Calculated properties

CuAu-I ordered In0.5Ga0.5As in P-4m2, In-on-As antisite, an ordered alloy, in its lowest form at each charge by HSE06 hybrid DFT (remark: not checked against measurements) -> Ω_rel at q = 0 11.0 Å3, rate of change of formation energy with (001) in-plane biaxial tensile strain at charge 0 44 meV/%, formation energy change per unit tensile strain under uniaxial stress along [100] (tetragonal axes), lowest value over orientations, q = 0 -74 meV/%, maximum strain derivative of the defect formation energy over orientations, uniaxial tension along [100] of the tetragonal cell, charge state 0 117 meV/%
ZnO, pair made of an Ag-on-Zn substitution and a N-on-O substitution, charge +3, spin 1/2, about Cs symmetry, nucleus: N with 1 O at 1.23 Å and 1 Ag at 2.04 Å, part of the defect and with the most spin by HSE06 hybrid DFT -> isotropic part of the nitrogen-14 hyperfine tensor 18.3 MHz, nitrogen-14 anisotropic hyperfine parameter (A∥ − a)/2 36.0 MHz, ¹⁴N quadrupole coupling constant e²qQ/h 4.07 MHz, asymmetry parameter η 0.83, Voronoi atomic spin population ρ 0.814 electrons, N_s↑ − N_s↓ in the atom's PAW sphere 0.016 electrons